Simulation summary

| Compound | Symmetry | Method | B_0 [GPa] |
|---|---|---|---|
| ordered MgGe0.5Si0.5N2 | Pc, monoclinic | PBEsol | 168 |